Simulation summary

compound & theory & shortest Ti–N bond length between adsorbate and surface [Å] & shortest bond from adsorbate Ti to surface Ti [Å] & shortest Cl–Ti bond length between adsorbate and surface [Å] & shortest N–Ti bond length between adsorbate and surface [Å] & longest Ti–C bond in the adsorbed species [Å] & max. C-C bond length (adsorbate) [Å] \\
\hline
TiCpNCl adsorbed on N/Ti-terminated TiN(100) & rev-vdW-DF2 & 2.06 & 2.78 & 2.54 & 1.84 & 2.48 & 1.44 \\